Within r2SCAN+rVV10, the reaction BH3(g) → BH2* + H* (dissociative adsorption) at two neighbouring atoms of a step's edge (bare Si and bare Si) on otherwise H-covered Si(001)-2×1 with unrebonded SB steps (4.73 nm² cell) (remark: this method missed its lab check on barriers; a barrierless path may exist; a spin crossing wasn't calculated; the saddle may be that of another motion) is found to have a forward reaction barrier from the adsorbed state of 0.01 eV, a ΔE‡ measured from the infinitely separated reactants of -1.07 eV and a backward reaction barrier of 0.99 eV.